{"formula": "bare β-Si3N4(10-10)", "case": "surface N atom (bonded to 4 Si; 1.9 Å below the adsorbate-free surface's top heavy atom) beside intact adsorbed Hf(NMe2)4, coverage 0.76 per nm²", "xc": "r2SCAN+rVV10", "remark": "at best metastable, as a reacted form is lower; a bond of the surface opens", "shortest bond length N-Si [Å]": 1.82, "longest bond length N-Si [Å]": 2.07}